DFT results

Crystal	Theory	Energy referenced to the starting point [eV]
Si: silicon with 1 F and 2 Si added, structure 3f3d3e	PBEsol	-0.36